DFT results

Within HISS, Hf₃InRh₄ (space group C2/m) is found to have a calculated band gap Eg of 0.00 eV.
Within MACE-MPA-0 (machine-learned potential), AgO₆Sr₅ (space group C2/m) is found to have an average volume per atom of 16.9 Å³/atom.